Simulation summary

When a Ga atom (bonded to 5 O; 3.95 Å from the defect) at an O vacancy holding one H (charge -1; as H on metal; the missing O was bonded to 1 In and 2 Ga; nearest metals Ga at 1.3 Å, Ga at 2.0 Å, In at 2.2 Å, Ga at 3.5 Å and Ga at 3.6 Å) in amorphous In-Ga oxide (In:Ga = 1:5) is calculated with HSE06 on r2SCAN geometries (remark: such values missed their lab check; a learned potential made the glass; metals trap two of the electrons, and in HSE06 such forms are almost never as stable as charge +1), the ⁷¹Ga NMR quadrupolar coupling parameter C_Q is 14.3 MHz.